Calculated properties

## the aqueous cleavage of the Ge-O bond of GeCl(OH)2-OGeH3 (a cluster model of GeO2) by H3PO4, 3 further explicit waters, etchant at 1 mol/L, associative path
ωB97M-V/C-PCM//B3LYP-D4 results
remark: this method missed its lab check
Gibbs energy of the first intermediate relative to the separated reactants (adduct, 25 °C): -6.1 kJ/mol

## amorphous ZrF4, reaction ZrBr2* + 2 F* → Zr vacancy + ZrF2Br2(g) at a top Zr atom (originally bonded to 6 F), 1.39 nm² cell
HSE06-D3(BJ)//r2SCAN+rVV10 results
remark: not checked against measurements; one site of one small amorphous model
desorption energy of the etch product: 2.39 eV

## MgZn7Se8 (F-43m), Nb on Zn's site, an ordered alloy, on the 4b site with 4 Se neighbours at a mean 2.47 Å
r2SCAN with HSE06 band edges results
remark: such peaks were too low in GaN
emission peak if radiative (electron capture at charge +2): 1.69 eV

## Al(111) (clean surface), ordered monolayer of the thiol C6HF5S (R-SH → RS* + ½ H2, R = pentafluorophenyl), Γ = 2.9 molecules nm⁻², 1/cell
optB88-vdW on rev-vdW-DF2 geometries results
remark: not checked against measurements; a thicker slab binds a little more weakly
reaction energy per molecule (from the uncoated surface and the gas, negative if favourable): -1.71 eV

## indium phosphide, In-site Ta, energetically preferred configuration in each charge state
HSE06 results
isotropic principal value of the elastic dipole (positive if it expands the crystal) (charge 0): -1.9 eV

## amorphous In-Zn oxide (In:Zn = 2:1), O atom (neighbours Zn at 2.05 Å (which has 4 O), In at 2.05 Å (5 O), Zn at 2.07 Å (4 O), In at 2.28 Å (5 O); 2.5 Å from the defect) at an O vacancy (charge +2; the missing O was bonded to 1 In and 3 Zn; nearest metals Zn at 2.0 Å, Zn at 2.0 Å, Zn at 2.3 Å, In at 2.7 Å and In at 3.3 Å), 1 eV broadening, energy scale calibrated to ZnO's measured peak
LAK with a full core hole on r2SCAN geometries results
remark: not checked against measurements; a learned potential made the glass
peak cross-section of the O K-edge absorption (1st of 3 peaks): 0.83 Mb
peak cross-section of the O K-edge absorption (2nd of 3 peaks): 0.84 Mb
peak cross-section of the O K-edge absorption (3rd of 3 peaks): 0.45 Mb

## Sc_Ir defect 2.3 Å beneath the Al/Ir-terminated (110) surface of IrAl
rev-vdW-DF2 results
remark: this method missed its lab check on pure metals
substitution energy (Sc taken from solid Sc, Ir returned to solid Ir): 0.21 eV
segregation energy (from the like site 4.4 Å deep, negative if this site is favored): -1.05 eV

## amorphous SiO2 of low density, reaction Si-O + NH3 → Si-NH2 + H-O of one molecule with one Si-O bond, at one 1.63 Å bond picked as typical, with the attacked Si bonded to 4 O, and the leaving O to 2 Si at an angle of 127° to the bond
r2SCAN+rVV10 results
remark: this method missed its lab check on reaction energies; the glass is a bond-switching model
free energy of reaction (each gas at 1 bar, 25 °C): 1.31 eV
free energy of reaction (each gas at 1 bar, 400 °C): 1.92 eV
free energy of reaction (each gas at 1 bar, 900 °C): 2.69 eV

## subsurface interstitial O under the N-terminated ε-TaN(10-11) surface, the most weakly bound atom of an adsorbed layer of 9.5 O atoms/nm² (8 per cell), with the others left on the surface, most stable site up to 2.15 Å deep
rev-vdW-DF2 results
remark: the layer reconstructs the surface, and other reconstructions may be lower; a whole plane shifted sideways, so it may depend on the slab's size
largest displacement of a host atom (in the cell, from all its O atoms together): 1.18 Å
strain energy of the host lattice (in the cell, from all its O atoms together): 12.90 eV

## H-terminated InN(0001) apart from the reaction site, reaction C2H5* + H* → C2H6(g) (recombinative desorption) at two neighbouring top atoms (In-C2H5 and In-H), H adatoms at 0.75 per surface atom, 1.30 nm² cell
transition-state theory on RPBE//r2SCAN+rVV10 results
remark: r2SCAN+rVV10 missed its lab check on barriers
log10 of the rate constant of crossing the barrier in s⁻¹ (400 °C): 1.3
log10 of the rate constant of crossing the barrier in s⁻¹ (550 °C): 3.5
log10 of the rate constant of crossing the barrier in s⁻¹ (700 °C): 5.0

## product complex of the gas-phase ligand exchange Mo(N(CH3)2)4 + AlCl3 → Mo(N(CH3)2)3Cl + Al(N(CH3)2)Cl2, singlet spin state
ωB97X-D3(BJ) (ωB97X-V for some structures) results
remark: spin-contaminated
entropy at 298 K and 1 bar relative to the separated reactants: -198.2 J/(mol K)

## amorphous In-Zn mixed oxide with a molar In-to-Zn ratio of 1:5, O atom (bonded to 2 In and 2 Zn; 3.66 Å from the defect) at interstitial H (charge -1; as a hydroxyl; nearest metals Zn at 2.5 Å, Zn at 2.5 Å, Zn at 2.5 Å, Zn at 2.6 Å and Zn at 3.1 Å)
LAK on r2SCAN geometries results
remark: such values missed their lab check; a learned potential made the glass; it may ionize in a larger cell; metals trap two of the electrons, and in HSE06 such forms are almost never as stable as charge +1
quadrupole coupling C_Q of ¹⁷O: 2.50 MHz

## Ru(0001) with a quarter monolayer of atomic oxygen adsorbed at hcp hollows in a (2×2) arrangement, intact adsorbed HNEt2, 0.99 nm⁻² coverage
r2SCAN on r2SCAN+rVV10 geometries results
work function with the adsorbate: 4.13 eV

## amorphous 3:2:1 indium-gallium-zinc oxide, In atom (bonded to 6 O; 3.54 Å from the defect) at an O vacancy holding one H (charge -1; as H on metal; the missing O was bonded to 1 In, 1 Ga and 1 Zn; nearest metals In at 1.9 Å, Ga at 2.0 Å, Zn at 2.4 Å, In at 2.5 Å and Ga at 3.0 Å)
LAK on r2SCAN geometries results
remark: such values missed their lab check, which had only other elements; a learned potential made the glass; it may ionize in a larger cell; metals trap two of the electrons, and in HSE06 such forms are almost never as stable as charge +1; includes a lasting rearrangement of the glass
quadrupole coupling C_Q of ¹¹⁵In: -107 MHz

## SiOCN glass (H atomic fraction 11%, model stoichiometry Si40O40N18C10H14), reaction Si-O + CH3OH → Si-OCH3 + H-O of one molecule with one Si-O bond, local geometry of one site selected for a low transition state: Si–O 1.63 Å, Si–O–Si 144°, 4 O nearest neighbours at the attacked Si, 2 Si at the leaving O
rev-vdW-DF2 on r2SCAN+rVV10 geometries results
remark: not checked against measurements; the glass is a bond-switching model
energy of the molecule beside the bond before it reacts (relative to the free gas and the empty glass): -0.80 eV

## corundum (alumina), Al-site Si adjacent to O-site Cl, charge -1, spin 1/2, about C1 symmetry, nucleus: O with 3 Al at 1.83 to 1.94 Å and 1 Si at 1.84 Å, 1.84 Å from the atom with the most spin
HSE06 results
principal ¹⁷O hyperfine value (smallest in size): -44.5 MHz
principal ¹⁷O hyperfine value (middle in size): -45.2 MHz
principal ¹⁷O hyperfine value (largest in size): -73.1 MHz
core-polarization part of the isotropic ¹⁷O hyperfine coupling: 6.38 MHz